DFT results

Crystal	System	Functional	Remark	⁶⁷Zn quadrupolar coupling constant C_Q [MHz]
a-InGaZnO4 obtained at a quenching rate of 3 K ps⁻¹	Zn atom (bonded to 5 O; to 4 O without the defect; 2.47 Å from the defect) at interstitial H (charge -1; as a hydroxyl; nearest metals Ga at 2.4 Å, Ga at 2.4 Å, Zn at 2.5 Å, In at 3.1 Å and In at 3.2 Å)	LAK on r2SCAN geometries	such values missed their lab check; a learned potential made the glass; metals trap two of the electrons, and in HSE06 such forms are almost never as stable as charge +1; includes a lasting rearrangement of the glass	15.6